Computed values

| Formula | Space group | Method | Result | experimental value |
|---|---|---|---|---|
| MnCr₂TcO₆ | R3 | r²SCAN+U | ΔEf -2.10 eV per atom | - |
| Na₂H₂F₃(HF₂) | Cm | r²SCAN | clamped-ion permittivity ε∞ computed with the r2SCAN functional 1.66 | - |
| Ba₂Yb₂Bi₂O | I4/mmm | r²SCAN+rVV10 | ρ 8.24 g/cc; energy relative to the most stable decomposition products -44 meV/atom; cohesive energy 4.20 eV per atom; N(EF) 0.20 per eV per atom | - |
| LaHTe | P6₃/mmc | HSEsol | computed direct band gap 2.55 eV; ρ 6.72 g/cc; energy relative to the most stable decomposition products 18 meV/atom | - |
| PbSbO2Br | Cmcm | r²SCAN+rVV10 | bulk modulus B 56 GPa | - |
| lead scandium antimonate | Fm-3m | r²SCAN | magnetization M 0.00 Bohr magnetons per atom | - |
| manganomanganic oxide | R-3m | r²SCAN+U | ΔEf -1.96 eV per atom | Mn3O4 (I41/amd): formation enthalpy = -1386 kJ/mol (298 K) |
| calcium metagermanate | R-3c | r²SCAN | magnetization M 0.00 Bohr magnetons per atom | - |
| LaAgAu | Pnma | PBEsol, Reuss's bound at 300 K | Reuss-averaged bulk modulus at room temperature (PBEsol) 79 GPa | - |
| Zr₄GaP | I422 | r²SCAN | ρ 6.65 g/cc; energy relative to the most stable decomposition products -21 meV/atom; cohesive energy 5.72 eV per atom; N(EF) 0.45 per eV per atom | - |
| TaBS | P-3m1 | HSE06+D3 | computed bandgap 0.00 eV | - |
| Hf₂NbO₅N | Cc | HSE06 | ΔEf -2.92 eV per atom | - |